Simulation summary

r2SCAN+rVV10 run on EtOH adsorbed on TiN(111), with a full layer of NH in the places of the next N, coverage 1.08 per nm², intact (remark: an idealized termination) finished: length of the shortest O-H···N H-bond, measured from the adsorbate H atom to the acceptor = 2.25 Å, largest O-H bond length change, adsorbed minus free molecule = 0.011 Å, largest C-C bond length change upon adsorption = 0.010 Å
r2SCAN+rVV10 run on ZrCp2Cl2 adsorbed on α-cristobalite SiO2(101) with 4.9 single silanols per nm², coverage 0.61 per nm², intact finished: shortest donor-H-to-acceptor distance in O-H···Cl hydrogen bonds from the surface = 2.18 Å, largest Zr-Cl bond length change, adsorbed minus free molecule = 0.046 Å, largest Zr-C bond length change, adsorbed minus free molecule = -0.030 Å, largest C-C bond length change upon adsorption = 0.017 Å
r2SCAN+rVV10 run on MeOH adsorbed on θ-TaN(0001), with a full layer of NH in the places of the next N, coverage 1.12 per nm², intact (remark: an idealized termination) finished: length of the shortest O-H···N H-bond, measured from the adsorbate H atom to the acceptor = 2.29 Å, largest C-H bond length change, adsorbed minus free molecule = 0.010 Å, largest O-H bond length change, adsorbed minus free molecule = 0.010 Å, largest C-O bond length change, adsorbed minus free molecule = -0.005 Å
r2SCAN+rVV10 run on HCl adsorbed on a fluorinated α-Al2O3(1-102) surface bearing 8.2 terminal F/nm² and 8.2 bridging F/nm², coverage 0.82 per nm², intact (remark: the surface is metastable, as it has a lower form) finished: length of the shortest Cl-H···F H-bond, measured from the adsorbate H atom to the acceptor = 2.15 Å, largest Cl-H bond length change, adsorbed minus free molecule = 0.005 Å